{"compound": "InSb (F-43m) at a substitutional Al doping level of 4.5×10²⁰ cm⁻³ (In-site dopant fraction x = 3.12%)", "system": "ordered doping with neutral centers, lattice parameters constrained to undoped r2SCAN+rVV10 values, excluding spin-orbit coupling", "method": "HSE06 on r2SCAN geometries", "remark": "not checked against measurements", "host-core-aligned shift of the valence band maximum (VBM) with doping [eV]": -0.015, "VBM spectral weight [%]": 99, "atom-projected weight of Al at the valence band edge EV [%]": 0.2, "shift of the conduction band minimum on doping, referenced to the host atomic cores [eV]": 0.004, "unfolded weight at the conduction band edge Ec [%]": 100, "Al contribution to the conduction band minimum [%]": 1.1}
{"compound": "B adatom on W(110)", "system": "boron coverage of 1.8 nm⁻², most stable position", "method": "rev-vdW-DF2", "B z-coordinate relative to the top atoms of the clean slab (positive towards vacuum) [Å]": 1.26, "distance from the boron atom to its nearest tungsten neighbor [Å]": 2.10, "net charge on boron (Bader partitioning) [e]": -0.67}
{"compound": "amorphous InZnO_x (In/Zn = 1/5)", "system": "Zn atom (bonded to 4 O; 2.05 Å from the defect) at an O vacancy (charge +2; the missing O was bonded to 4 Zn; nearest metals Zn at 2.0 Å, Zn at 2.1 Å, Zn at 2.3 Å, Zn at 2.5 Å and Zn at 3.3 Å)", "method": "LAK on r2SCAN geometries", "remark": "such values missed their lab check; a learned potential made the glass; includes a lasting rearrangement of the glass", "⁶⁷Zn quadrupole coupling constant (C_Q) [MHz]": 18.4}
{"compound": "orthorhombic palladium monosilicide", "space_group": "Pnma", "system": "unsupported (010) film with a thickness of 0.52 nm, made, at 300 K, for charge transport in the [100] direction in a slab of 3 atomic planes", "method": "RPBE on rescaled r2SCAN geometries", "remark": "not checked against measurements", "conductance per unit width in the ballistic limit (Fermi energy shifted by -0.2 eV) [G₀/nm]": 1.97, "conductance per unit width in the ballistic limit (Fermi energy shifted by -0.1 eV) [G₀/nm]": 2.23, "conductance per unit width in the ballistic limit (Fermi energy shifted by +0.1 eV) [G₀/nm]": 3.04, "conductance per unit width in the ballistic limit (Fermi energy shifted by +0.2 eV) [G₀/nm]": 3.53}
{"compound": "amorphous SiO2 terminated by -OSi(CH₃)₃ at 2.1 nm⁻² and -OH at 2.1 nm⁻²", "system": "etch step (*O)3Si(OSi(CH3)3) + H2O(g) → (*O)2Si(OH)(OSi(CH3)3) + *OH (H2O breaking the Si-O back bond), initial coordination shell of the reacting Si: 4 O at 1.59, 1.61, 1.65 and 1.65 Å, scissile bond 1.65 Å, supercell area 1.45 nm²", "method": "transition-state theory on HSE06-D3(BJ)//r2SCAN+rVV10 with a CCSD(T) cluster correction", "remark": "r2SCAN+rVV10 missed its lab check on barriers; one patch of a glass that a learned potential made; one site of one small amorphous model", "decadic logarithm of the barrier-crossing frequency per vacant site in s⁻¹ from the gas at 1 Torr and 25 °C": -16.3, "decadic logarithm of the barrier-crossing frequency per vacant site in s⁻¹ from the gas at 1 Torr and 250 °C": -8.7, "decadic logarithm of the barrier-crossing frequency per vacant site in s⁻¹ from the gas at 1 Torr and 600 °C": -4.5, "decadic logarithm of the barrier-crossing rate constant in s⁻¹ from the adsorbed state at 25 °C": -10.9, "decadic logarithm of the barrier-crossing rate constant in s⁻¹ from the adsorbed state at 250 °C": -1.6, "decadic logarithm of the barrier-crossing rate constant in s⁻¹ from the adsorbed state at 600 °C": 3.3}
{"compound": "wurtzite gallium nitride", "space_group": "P6_3mc", "system": "Cd–Be defect pair (Cd_{Ga}–Be_{i}), charge +1, C1 but nearly Cs symmetry, local vibrational mode: the 2nd highest of 7", "method": "PBEsol at r2SCAN's lattice", "vibrational frequency in the harmonic approximation [cm-1]": 813}
{"compound": "wurtzite Al0.67Sc0.33N(0001) film sandwiched between two Mo(110) electrodes under short-circuit boundary conditions", "system": "8 cation planes thick, ordered alloy with zigzag chains of the rarer cation, at -2% biaxial strain, bcc Mo strained to fit the film, abrupt single-domain model", "method": "r2SCAN+rVV10", "remark": "not checked against measurements", "average out-of-plane polar cation–anion displacement in the bulk [Å]": 0.57}
{"compound": "bare Ru(0001) surface", "system": "surface Ru atom (bonded to H and 9 Ru, and to C of the adsorbate; level with the adsorbate-free surface's top heavy atom) beside intact adsorbed W(NtBu)2(NMe2)2, adsorbate coverage of 0.63 per nm²", "method": "r2SCAN on r2SCAN+rVV10 geometries", "remark": "partly dissociated, with a bond stretched by over 18%; at best metastable, as a reacted form is lower", "atoms-in-molecules (AIM) charge on Ru in the ground state [e]": 0.03, "Bader charge of Ru with the core hole (hole charge included) [e]": -0.24}
{"compound": "cubic niobium carbide", "space_group": "Fm-3m", "system": "Na diffusion via vacancies, substituting for Nb, as a complex with a vacant Nb site", "method": "optB86b-vdW on r2SCAN geometries", "remark": "not checked against measurements; an upper bound; activation energies built on it missed their lab check", "barrier to long-range 3D migration [eV]": 4.49, "highest saddle-point energy for solute jumps, relative to the most stable solute–vacancy pair [eV]": 2.77}
{"compound": "YAG (YAG)", "space_group": "Ia-3d", "system": "Nb atom occupying an Al lattice site (NbAl), Wyckoff 16a site, 6-fold coordinated by O, mean neighbour distance 1.92 Å", "method": "DD-RSH-CAM", "zero-phonon line (ZPL) for hole capture at q = +1 [eV]": 4.75, "Franck-Condon shift dFC for capture of a hole by a center of charge +1 [eV]": 1.24, "mean phonon energy Eph for capture of a hole by the +1 charge state [meV]": 88, "Huang–Rhys factor (lower bound) for hole capture in the +1 charge state": 14.1, "classical barrier for nonradiative hole capture in charge state +1 [eV]": 2.49, "PL band maximum ħω_max for radiative capture of a VBM hole in charge state +1 [eV]": 3.51}
{"compound": "aqueous complexation of [V(H2O)6]³⁺ with the dianion C3H2O4²⁻ yielding [V(C3H2O4)(H2O)4]⁺ plus 2 H2O", "system": "ligand, in any protonation state: malonate", "method": "ωB97M-V/SMD//B3LYP-D4 with no outer waters", "remark": "this method missed its lab check; the method's mean absolute error on like measurements is 9.3 log units", "log10 of the stability constant at 25 °C": 26.1, "ΔG° of reaction at 25 °C [kJ mol⁻¹]": -148.7}
{"compound": "β-silicon nitride", "system": "Hf–O defect pair (Hf_{Si}–O_{i}), charge state -1, total spin 1/2, approximate point group C1", "method": "DD-PBE0 on HSE06 geometries", "remark": "this charge is never the stable one", "total net spin on hafnium atoms [electrons]": -0.01, "total net spin on nitrogen atoms [electrons]": 0.53, "total net spin on oxygen atoms [electrons]": 0.49, "total net spin on silicon atoms [electrons]": 0.00}
{"compound": "zinc-blende GaP", "space_group": "F-43m", "system": "N on P's site next to Si on Ga's site, charge -1, atom: Ga with 1 N at 1.95 Å and 3 P at 2.35 to 2.42 Å, 2.0 Å from the defect", "method": "r2SCAN", "QTAIM atomic charge of Ga in the ground state [e]": 1.01, "shift in the QTAIM atomic charge of Ga from its value in the defect-free crystal [e]": 0.21}
{"compound": "clean (001) face of TiSi2 in the C54 structure", "system": "C atom (bonded to N and 3 C; C-N 1.44 Å, C-C 1.54 Å) of intact adsorbed W(NtBu)2(NMe2)2, adsorbate coverage of 0.64 per nm²", "method": "r2SCAN on r2SCAN+rVV10 geometries", "remark": "the thin slab distorts; the surface is metastable, as it has a lower form; partly dissociated, with a bond stretched by over 18%; a bond of the surface opens", "atoms-in-molecules (AIM) charge on C in the ground state [e]": 0.49, "Bader charge of C with the core hole (hole charge included) [e]": -0.62, "number of electrons gained by the adsorbate on core-hole formation from Bader analysis, which overestimates the charge transfer": 0.66}
{"compound": "model 2 of an amorphous SiO2 film on amorphous InGaZnO4", "system": "O vacancy (charge +2; 5.7 Å into the amorphous SiO2 from the interface; nearest its centre are Si at 1.9 Å, O at 1.9 Å and O at 2.0 Å) in a stack", "method": "PBEsol on HSE06 geometries", "remark": "atoms' shifts narrowly missed their lab check; one small model of the interface; atoms move off their sites", "initial-state Si 2p binding energy shift due to the defect, for a single atom 1.9 Å from the defect centre [eV]": 2.25, "initial-state O 1s binding energy shift due to the defect, for a single atom 1.9 Å from the defect centre [eV]": 1.99, "initial-state O 1s binding energy shift due to the defect, for a single atom 2.0 Å from the defect centre [eV]": 3.79, "initial-state O 1s binding energy shift due to the defect, for a single atom 2.4 Å from the defect centre [eV]": 1.55, "initial-state O 1s binding energy shift due to the defect, for a single atom 2.5 Å from the defect centre [eV]": 1.92, "initial-state O 1s binding energy shift due to the defect, for a single atom 2.6 Å from the defect centre [eV]": 1.67}
{"compound": "wurtzite AlN", "space_group": "P63mc", "system": "C on N's site next to Hf on Al's site, charge -1, spin 1/2, about Cs symmetry, nucleus: Al with 4 N at 1.85 to 1.90 Å, 5.32 Å from the atom with the most spin, mean of 2 alike", "method": "r2SCAN on HSE06 geometries", "remark": "the sign means little, as η is near 1", "aluminum-27 nuclear quadrupole coupling eQV_zz/h [MHz]": 2.93}
{"compound": "amorphous InGaZnO_x (In/Ga/Zn molar ratio 5/1/3)", "system": "Zn atom (bonded to 4 O; 2.74 Å from the defect) at interstitial H (charge -1; as a hydroxyl; nearest metals Zn at 2.3 Å, Zn at 2.4 Å, In at 2.5 Å, Zn at 2.7 Å and Ga at 2.8 Å)", "method": "LAK on r2SCAN geometries", "remark": "such values missed their lab check; a learned potential made the glass; the structure isn't a minimum in HSE06; it may ionize in a larger cell; metals trap two of the electrons, and in HSE06 such forms are almost never as stable as charge +1; includes a lasting rearrangement of the glass", "⁶⁷Zn quadrupole coupling constant (C_Q) [MHz]": -22.3}
{"compound": "cleavage of Hf–O in Hf(OH)3–OY(OH)2(H2O) by HF and H3O⁺ (aq.), doped or mixed HfO2 cluster model", "system": "3 extra explicit H2O, [preassociated etchant] = 1 M, via initial coordination of the entering group to the metal", "method": "LC-ωPBE-D3(BJ)/SMD//B3LYP-D4", "remark": "this method missed its lab check; in ωB97M-V/SMD it lies below a neighboring minimum, so is no barrier from that side; includes the metal's uptake of water; the metal may hold too few waters; forms with a further bridge, which can be much lower, were left out", "relative Gibbs energy of TS2 (hydrogen transfer, 25 °C, separated reactants as zero) [kJ mol⁻¹]": -195.2, "Gibbs free energy of TS3 (Hf-O bond cleavage) relative to the separated reactants at 25 °C [kJ mol⁻¹]": -193.7}
{"compound": "monoclinic hafnium oxide", "space_group": "P2_1/c", "system": "Ca–S defect pair (CaHf–SO), charge 0, on the O site with 3 Hf at 2.04 to 2.14 Å, atom: Ca with 6 O at 2.15 to 2.38 Å and 1 S at 2.67 Å, part of the defect", "method": "r2SCAN ΔSCF", "remark": "such values missed their lab check, which had only other elements", "ΔEB(Ca 2p) relative to Ca_Hf (q = -2) [eV]": 0.75, "initial-state component of the Ca 2p XPS chemical shift, referenced to calcium substituting for hafnium in the -2 charge state [eV]": 0.86, "core-hole screening contribution to the Ca 2p binding-energy shift with respect to substitutional Ca_Hf with charge -2 [eV]": -0.11}
{"compound": "Si3Ge (space group P-4m2) in which Te replaces 3.12% of the Ge atoms (3.8×10²⁰ cm⁻³)", "system": "ordered-alloy model without spin-orbit coupling, periodic arrangement of neutral dopant atoms, undoped bulk r2SCAN cell dimensions", "method": "HSE06 on r2SCAN geometries", "remark": "not checked against measurements; the sampled k-points may miss some valleys", "Fermi level position above the CBM [eV]": 0.535}
{"compound": "gas-phase abstraction Al(CH3CH(CH3)O)(CH3)2 + F → Al(CH3CH(CH2)O)(CH3)2 + HF", "method": "PBE0-D3(BJ)//ωB97X-D3(BJ)", "ΔHr(T = 298 K) [kJ mol⁻¹]": -134.6}
{"compound": "HZO", "space_group": "Pc", "system": "Sr–Ta defect pair (SrHf–TaHf), polar orthorhombic phase, Hf and Zr in alternate (001) planes, charge -1, atom: Ta with 7 O at 1.86 to 2.25 Å, part of the defect", "method": "r2SCAN ΔSCF", "remark": "such values missed their lab check, which had only other elements; the frozen core may make Ta's shifts 10 to 20% too large", "ΔEB(Ta 4f) relative to Ta_Hf (q = +1) [eV]": -0.43, "initial-state component of the Ta 4f XPS chemical shift, referenced to tantalum substituting for hafnium in the +1 charge state [eV]": -0.47, "core-hole screening contribution to the Ta 4f binding-energy shift with respect to substitutional Ta_Hf with charge +1 [eV]": 0.04}
{"compound": "Si(001)/SiO2/HfO2 stack", "system": "Si atom (bonded to 4 Si at 2.36 to 2.38 Å; 5.6 Å from the defect's centre; 1.7 Å into the Si from the Si/SiO2 interface at the channel's upper face) at interstitial H (charge 0; spin moment 1 μB; 1.4 Å into the amorphous SiO2 from the Si/SiO2 interface at the channel's upper face) in a stack", "method": "r2SCAN ΔSCF on HSE06 geometries", "remark": "atoms' shifts narrowly missed their lab check; one small model of the interface; the mean of any spin-split line; the frozen core made Si's shifts 12% too large in test molecules", "Si 2p binding energy shift with respect to the same atom without the defect [eV]": -0.01}
{"compound": "aqueous complexation of [Zn(H2O)6]²⁺ by C6H6NO6³⁻ yielding [Zn(C6H6NO6)(H2O)2]⁻ plus 4 H2O", "system": "ligand, in any protonation state: nitrilotriacetate", "method": "ωB97M-V/SMD//B3LYP-D4 with 12 explicit outer waters", "remark": "this method missed its lab check; the method's mean absolute error on like measurements is 2.5 log units", "log10 of the stability constant at 25 °C": 16.4, "ΔG° of reaction at 25 °C [kJ mol⁻¹]": -93.6}
{"compound": "reaction Ti(N(CH3)2)2Cl2* → Ti(N(CH3)2)2Cl* + Cl* on Al-terminated Al3Ti(110) precovered with 17.1 H per nm²", "system": "supercell area of 1.4 nm²", "method": "rev-vdW-DF2", "remark": "this method missed its lab check on clean surfaces' barriers; the layer rearranges into a higher form than its reference, and a lower one may exist; the barrier may be far too high, as the path may not begin at the reactant's lowest pose; the search may have missed a lower arrangement of the layer", "intrinsic activation energy of the surface step, from the adsorbed reactant [eV]": 0.56}
{"compound": "substitutional Pb at the Σ9 (221)[1-10] symmetric tilt grain boundary of fcc Cu", "system": "0.39 nm² of boundary per Pb atom, tensile test along the boundary normal at T = 0 K, in-plane lattice constants held fixed, 80-site bicrystal, shortest in-plane dimension 5.1 Å, boundary separation 12 Å", "method": "PBEsol", "remark": "not checked against measurements; a rearranged structure's, as it gave way in part first, so it may depend much on the loading steps; usually a few % past an instability", "ideal tensile strength (maximum normal stress) [GPa]": 14.8}
{"compound": "gas-phase dissociative electron attachment e⁻ + Te(NHMe)(NEtMe) → Te(NEtMe) + NHMe⁻", "method": "ωB97M-V//ωB97X-D3(BJ)", "remark": "not checked against measurements", "thermochemical reaction threshold ΔE(0 K) [eV]": 1.59}
{"compound": "amorphous InGaO_x (In/Ga = 1/2)", "system": "O atom (bonded to 3 Ga; 3.70 Å from the defect) at interstitial H (charge +1; as a hydroxyl; nearest metals Ga at 2.5 Å, Ga at 2.7 Å, Ga at 2.7 Å, In at 2.7 Å and Ga at 3.3 Å)", "method": "LAK on r2SCAN geometries", "remark": "such values missed their lab check; a learned potential made the glass", "oxygen-17 quadrupolar coupling C_Q [MHz]": 4.97}
{"compound": "the reaction HCOOH* → HCOO* + H* on Rh(111) precovered with 1.9 acac per nm²", "system": "1.57 nm² cell, acac: acetylacetonate", "method": "harmonic transition-state theory on RPBE//rev-vdW-DF2", "log10 of the rate constant of the forward reaction in s⁻¹ at 200 °C": 10.5, "log10 of the rate constant of the forward reaction in s⁻¹ at 300 °C": 11.0, "log10 of the rate constant of the forward reaction in s⁻¹ at 400 °C": 11.3, "log10 kb (s⁻¹ per site, unit coverages) at 300 °C": 8.8}
{"compound": "oxygen interstitial (O_i) in a-In-Ga-Zn-O with In:Ga:Zn = 2:1:1", "system": "where the defect of charge 0 is a peroxide species, first O coordinated to Ga at 2.05 Å and In at 2.49 and 2.60 Å, second to In at 2.15 and 2.21 Å", "method": "r2SCAN", "remark": "a learned potential made the glass; not checked against measurements, and a related check on crystals missed; a single hole may be bound too weakly; one site in one model; a lower form of another sort isn't counted", "Ec − ε(-/2-) [eV]": 1.12, "ε(-/2-) − Ev [eV]": 0.13}
{"compound": "otherwise H-covered Si(110)", "system": "reaction SnH3* + H* → SnH2* + H2(g) (elimination from an adsorbed fragment; the group's H leaves with the other site's H) at two bonded surface atoms (Ge-SnH3 and Ge-H), 1.25 nm² cell", "method": "r2SCAN+rVV10", "remark": "not checked against measurements; the path's product lies well above the lowest", "reaction energy ΔE with the products at infinite separation [eV]": 1.44, "surface reaction energy before desorption of the gaseous product [eV]": 1.34, "ΔE for desorption of the volatile product [eV]": 0.10}
{"compound": "glassy GeSe", "system": "reaction Ge-Ge + NH3 → Ge-NH2 + H-Ge of one molecule with one Ge-Ge bond, single bond picked as typical, 2.6 Å, attacked Ge with Se/Ge neighbour counts 3/1, leaving Ge with Se/Ge counts 2/1, angles 94° and 103° to the bond", "method": "transition-state theory on r2SCAN+rVV10", "remark": "not checked against measurements; a learned potential made the glass; other bonds change too; the attacked bond doesn't fully break; no tunnelling or back reaction", "lg r at 400 °C (reaction frequency r per bond in s⁻¹, gas uptake equilibrated at 1 bar)": -11.5, "lg r at 900 °C (reaction frequency r per bond in s⁻¹, gas uptake equilibrated at 1 bar)": -4.3}